Simulation summary

scalar-relativistic Hartree-Fock run on two-atom system of uncharged Ir and Pt in free space, lowest-lying state found, unrestricted orbitals (remark: unlike r2SCAN's) finished: net number of unpaired spins at a separation of 0.7 Å = 3, net number of unpaired spins at a separation of 1.2 Å = 3, net number of unpaired spins at a separation of 1.3 Å = 3, net number of unpaired spins at a separation of 1.4 Å = 3, net number of unpaired spins at a separation of 1.5 Å = 3, net number of unpaired spins at a separation of 2 Å = 5
harmonic transition-state theory on RPBE//rev-vdW-DF2 run on reaction Co(Cp)* → Co* + (Cp)* on Al/Co-terminated CoAl(110) (remark: may include the slab's own magnetism; a much lower path may exist; DFT didn't follow the whole path) finished: base-10 logarithm of the forward reaction rate constant in s⁻¹ at 200 °C = -4.1, base-10 logarithm of the forward reaction rate constant in s⁻¹ at 300 °C = -1.2, base-10 logarithm of the forward reaction rate constant in s⁻¹ at 400 °C = 0.8
PBE0-D3(BJ)/SMD//B3LYP-D4 run on Ga–As bond cleavage in Ga(OH)₂(H₂O)-AsH₂ (a cluster model of GaAs) by H₃PO₄ in aqueous solution, 6 added explicit waters, c(etchant) = 1 mol/L, via initial addition of the new group to the metal (remark: this method missed its lab check; includes the metal's uptake of water; the metal may hold too few waters) finished: free energy of the pre-reaction complex with respect to the isolated reactants at 25 °C = -34.8 kJ/mol, free energy of the Ga–O bond-forming transition state TS1 relative to the isolated reactants at 25 °C = -9.2 kJ/mol, ΔG(INT1) at 25 °C relative to separated reactants (scissile bond intact, incoming non-water ligand coordinated to the metal) = -56.7 kJ/mol, relative free energy of the second transition structure (H transfer) at 25 °C, with the sum of the isolated reactants set to zero = 16.9 kJ/mol, ΔG(IM2) relative to isolated reactants (bond unbroken, new metal-bound group other than H₂O, T = 25 °C) = -9.3 kJ/mol
HSE06 run on wurtzite aluminium nitride (space group P6₃mc), boron at the aluminum position neighboring a missing aluminum atom, charge -2, spin 1/2, about C1 symmetry, nucleus: Al with 4 N at 1.88 to 1.90 Å, 4.65 Å from the atom with the most spin (remark: the isotropic part lacks core polarization) finished: aluminum-27 A-tensor principal value closest to zero = 3.35 MHz, ²⁷Al principal hyperfine constant Aii (middle in magnitude) = 3.37 MHz, ²⁷Al principal hyperfine constant Aii (largest in magnitude) = 5.67 MHz
r²SCAN-D4//ωB97X-D3(BJ) run on formation of rearranged RuI₂(CO)₃⁺ from RuI₂(CO)₄ by electron impact in the gas phase (other products: CO + 2e⁻) (remark: not checked against measurements) finished: thermochemical threshold Eth(0 K) = 9.56 eV
r²SCAN+rVV10//rev-vdW-DF2 run on elementary step SiH₃CH₃* + * → SiH₂CH₃* + H* on W(110) (remark: not checked against measurements) finished: energy change of the surface reaction, each species adsorbed on its own = -0.41 eV
r²SCAN on r²SCAN+rVV10 geometries run on non-crystalline SiO₂, reaction Si-O + NH3 → Si-NH2 + H-O of one molecule with one Si-O bond, at one 1.65 Å bond selected for low transition-state and product energies, attacked Si coordinated by 4 O, leaving O by 2 Si, Si–O–Si angle 157° (remark: barely checked against measurements; a learned potential made the glass; probably about 0.2 eV too low, to judge by coupled cluster on molecules) finished: energy of the activated complex relative to the free gas and the bare glass = 0.48 eV, Ea (from the molecule's lowest state next to the bond) = 0.53 eV
CCSD(T)//ωB97X-D3(BJ) run on the gas-phase dissociative electron attachment e⁻ + BiI2 → BiI + I⁻ (remark: not checked against measurements) finished: thermochemical threshold Eth(0 K) = -1.37 eV